Computed values

fcc-Rh(111) with post-deposition-annealed O, 14.0 atoms/nm² placed at random, averaged over 2 configurations, surface cell area 100 Å²
functional: r2SCAN
remark: some of the deposited atoms didn't stay
mean interatomic distance of bonded Rh–O pairs linking added atoms and substrate: 1.99 angstrom

annealed O adlayer on MnP-type RhSi(010), randomly deposited, areal density 7.8 atoms/nm², averaged over 2 configurations, surface cell area 142 Å²
functional: r2SCAN
mean interatomic distance of bonded Rh–O pairs linking added atoms and substrate: 2.10 angstrom
mean interatomic distance of bonded Si–O pairs linking added atoms and substrate: 1.65 angstrom

SiO₂/RhSi(010) interface with a thin melt-quenched SiO₂ layer on MnP-type RhSi, areal atomic density of layer 38 nm⁻², 2 samples averaged, 142 Å² periodic surface cell
functional: r2SCAN
remark: a learned potential made the layer
mean interatomic distance of bonded Rh–O pairs linking added atoms and substrate: 2.36 angstrom
mean interatomic distance of bonded Rh–Si pairs linking added atoms and substrate: 2.46 angstrom
mean interatomic distance of bonded Si–O pairs linking added atoms and substrate: 1.68 angstrom